{"compound": "SrZnO2", "space_group": "#62", "method": "G0W0 from r2SCAN", "calculated excess of the least direct gap over the band gap by G0W0, before the exciton [eV]": 0.00}
{"compound": "Ta2Tc", "space_group": "#139", "method": "r2SCAN", "shear modulus [GPa]": 126, "Young's modulus [GPa]": 324}
{"compound": "Ta3AlC", "space_group": "#63", "system": "(011)-oriented surface", "method": "r2SCAN", "work function [eV]": 4.17}
{"compound": "C15 ScCo2", "method": "r2SCAN", "largest atomic moment [μB]": 1.53, "magnetisation [T]": 0.60, "size of the spin polarisation at Fermi level [%]": 61, "lead of parallel spins over the best other order [meV per magnetic atom]": 73}
{"compound": "Al2Ge2O7", "space_group": "#15", "system": "Ar in an interstitial position (Ar_i)", "method": "r2SCAN, against HSE06's band edges", "defect's donor level, below the conduction-band bottom [eV]": 4.88, "defect's deepest level, from the nearer band edge [eV]": 0.74}
{"compound": "Sr7Pd4", "space_group": "#12", "system": "(100)-oriented surface, slab: large", "method": "RPBE", "adsorption energy of O by RPBE [eV]": -2.06}
{"compound": "chalcopyrite CuGaS2", "space_group": "I-42d", "system": "(110) surface, against: water", "method": "HSE06, as a correction to r2SCAN+rVV10", "ionisation energy by HSE06 [eV]": 6.00, "electron affinity by HSE06 [eV]": 3.80}
{"compound": "NiCrTe4", "space_group": "#12", "method": "r2SCAN+rVV10", "volume [Å³/atom]": 24.9}
{"compound": "GeBrF", "space_group": "#19", "method": "r2SCAN+rVV10", "volume [Å³/atom]": 24.1}
{"compound": "Sc8Ti9WB36", "space_group": "#166", "system": "(10-14)-oriented surface", "method": "PBEsol", "surface energy [J/m2]": 3.62}
{"compound": "TmAgTe2", "space_group": "#164", "system": "neutral Te vacancy (V_Te), in the tellurium-rich limit", "method": "r2SCAN+rVV10", "formation energy [eV]": 2.10}
{"compound": "ZrHg", "space_group": "#123", "system": "(110)-oriented surface", "method": "r2SCAN", "work function [eV]": 3.88}
{"compound": "Ca4NF5", "space_group": "#10", "method": "HSE06", "calculated least direct gap [eV]": 3.63}
{"compound": "SrNi3Ge2", "space_group": "P63/mmc", "system": "(10-12) surface, no spin", "method": "r2SCAN", "surface energy [J/m2]": 1.33}
{"compound": "CoBeSi2P4", "space_group": "I-4", "method": "r2SCAN", "formation energy [eV/atom]": -0.31}
{"compound": "Ba3SiS5", "space_group": "#62", "method": "G0W0 with spin-orbit coupling", "calculated band gap [eV]": 4.45}